Simulation summary

- ZrNiP (space group P63/mmc), (10-13) facet, no spin: r²SCAN specific surface energy 2.15 J/m^2
- rock-salt SnSe, (111) facet: PBE specific surface energy 0.22 J/m^2
- BaSi (space group Cmcm), (010) facet: PBE specific surface energy 0.25 J/m^2
- LuIr2 (space group Fd-3m), (100) facet, another cut: r²SCAN specific surface energy 2.30 J/m^2
- PdB (space group P63/mmc), (10-11) facet: r²SCAN specific surface energy 1.42 J/m^2
- ThNI (space group P4/nmm), (001) facet: r2SCAN+D4 specific surface energy 0.11 J/m^2
- NbMo2Al (space group P42/mmc), (100) facet: r²SCAN specific surface energy 2.80 J/m^2
- W3Tc (space group Pm-3n), (210) facet: r²SCAN specific surface energy 3.46 J/m^2